DFT results

At the transition-state theory on r2SCAN+rVV10 level, AlCl3 adsorbed on a full inhibitor layer of aniline (bound by aniline → C6H6N* + ½ H2; 2.7 per nm²), less one molecule per cell, on pristine W(110) (supercell area 1.48 nm², p_gas = 10 Pa) (remark: not checked against measurements; with estimated vibrations) shows a log10(θ) at adsorption-desorption equilibrium for the intact molecule, 250 °C, reactions ignored of 0.0.
At the transition-state theory on r2SCAN+rVV10 level, bis(ethylcyclopentadienyl)ruthenium adsorbed on a full inhibitor layer of isopropanol (bound by iPrOH → C3H7O* + ½ H2; 3.4 per nm²) on bare Cu(111) (1.48 nm² cell, gas at 10 Pa) (remark: not checked against measurements; with estimated vibrations) shows a log10(θ) at adsorption-desorption equilibrium for the intact molecule, 250 °C, reactions ignored of -9.3.
According to transition-state theory on optB88-vdW//r2SCAN+rVV10, tetrakis(dimethylamido)hafnium adsorbed on a full inhibitor layer of (dimethylamino)dimethyl(3,3,3-trifluoropropyl)silane (bound by SiMe2(C2H4CF3)(NMe2) + H* → SiC5H10F3* + C2H7N; 1.7 per nm²), less one molecule per cell, on a-HfO2 (6.7 OH/nm²) (supercell area 1.19 nm², p_gas = 10 Pa) (remark: not checked against measurements; one patch of a glass that a learned potential made; with estimated vibrations) has a log10(θ) at adsorption-desorption equilibrium for the intact molecule, 250 °C, reactions ignored of -1.0.
At the transition-state theory on rev-vdW-DF2//r2SCAN+rVV10 level, MoCl5 adsorbed on a full inhibitor layer of methanesulfonic acid (bound by MeSO3H → CH3SO3* + ½ H2; 5.6 per nm²) on clean (100) surface of TiN (supercell area 1.78 nm², p_gas = 10 Pa) (remark: not checked against measurements; the adsorbed precursor is ionized, so this holds only at about one per cell; with estimated vibrations) shows a log10(θ) at adsorption-desorption equilibrium for the intact molecule, 400 °C, reactions ignored of -7.8.
According to transition-state theory on ωB97M-V//r2SCAN+rVV10, bis(ethylcyclopentadienyl)ruthenium adsorbed on a full inhibitor layer of (tert-butyl)(dimethylamino)dimethylsilane (bound by SiMe2(tBu)(NMe2) + H* → SiC6H15* + C2H7N; 2.1 per nm²), less one molecule per cell, on a-SiO2 (4.1 OH/nm²) (supercell area 1.45 nm², p_gas = 10 Pa) (remark: not checked against measurements; one patch of a glass that a learned potential made; the slab has a lower form; with estimated vibrations) has a log10(θ) at adsorption-desorption equilibrium for the intact molecule, 250 °C, reactions ignored of -5.0.
According to transition-state theory on r2SCAN+rVV10, bis(cyclopentadienyl)dimethylhafnium adsorbed on a full inhibitor layer of acetylacetone (enol) (bound by Hacac → C5H7O2* + ½ H2; 2.5 per nm²) on pristine Ru(0001) (supercell area 1.57 nm², p_gas = 10 Pa) (remark: not checked against measurements; with estimated vibrations) has a log10(θ) at adsorption-desorption equilibrium for the intact molecule, 250 °C, reactions ignored of -5.7.
According to transition-state theory on optB88-vdW//r2SCAN+rVV10, H2 adsorbed on hydroxylated monoclinic ZrO2(-111), with 4.5 bridging OH per nm², carrying the product of O-H* + Mo(NtBu)2(NMe2)2 → O-Mo(NtBu)2(NMe2)* + HNMe2 (supercell area 1.33 nm², p_gas = 10 Pa) (remark: not checked against measurements) has a log10(θ) at adsorption-desorption equilibrium for the intact molecule, 250 °C, reactions ignored of -7.5.